First-principles data

We ran DFT (PBEsol) on LaYTi2Se6 [Fm-3m] and found that its computed band-gap energy is 0.00 eV. When CdHgS2 [Cm] (-0.5% uniaxial strain along [100]) is calculated with AM05, the computed band-gap energy is 0.50 eV. We ran DFT (PBEsol) on an ultrathin sheet of FeBiSbTe4 and found that its computed band-gap energy is 0.00 eV. When CuGe2Zn3O6 [P4mm] is calculated with DFT (PBEsol), the computed band-gap energy is 0.00 eV.